W at the Σ7(321)[-111] symmetric tilt GB in fcc Cu, dopant on Cu site, 1.05 dopant atoms/nm² by r2SCAN -> minimum W–Cu separation 2.53 Å, W solute Bader net charge 0.63 e, expansion normal to the boundary relative to the clean boundary 0.00 Å